Simulation summary

Within PET-MAD-S 1.6 (machine-learned potential), InSbH6 in Fm-3m is found to have a formation energy of 0.42 eV per atom.